First-principles data

Task: estimate the GGA-PBE result for Zn_Co in silver cobalt oxide (AgCoO2) (space group P6_3/mmc) (dopant: Zn, 8.33%).
Answer: theoretical E_LUMO − E_HOMO 0.000 eV and theoretical width of the largest electronic gap close to E_F 0.237 eV

Q: What does PBE+D3(BJ) give for Sb_Se (next to 2 Pt and 1 Sn) in SnPtS2Se2 (space group Pm) (1 of 8 replaced)?
A: The theoretical E_LUMO − E_HOMO is 0.000 eV.

Task: estimate the GGA-PBEsol result for V_P⁰ (site 2 of 2) in In3P2As (space group P3m1) (24-atom supercell) (remark: doubtful: the moment doesn't fit the electron count, so bands are partly filled on this k-mesh).
Answer: theoretical E_LUMO − E_HOMO 0.000 eV

Task: estimate the LDA result for V_Bi⁰ in Al2SbBi (space group P-4m2) (32-atom supercell).
Answer: theoretical E_LUMO − E_HOMO 0.000 eV

Task: estimate the vdW-DF-cx result for Ge3Si (space group P3m1).
Answer: theoretical E_LUMO − E_HOMO 0.088 eV

Q: What does LDA give for SnSi3 (space group R3m)?
A: The theoretical E_LUMO − E_HOMO is 0.021 eV.

Task: estimate the RPBE result for Sn2Si4C3Ge3 (space group P3m1).
Answer: theoretical E_LUMO − E_HOMO 0.000 eV

Task: estimate the LDA result for Fe_Ga (next to 3 P and 1 Sb) in Ga5P2As2Sb (space group Cm) (1 of 15 replaced) (remark: doubtful: the moment doesn't fit the electron count, so bands are partly filled on this k-mesh).
Answer: theoretical E_LUMO − E_HOMO 0.000 eV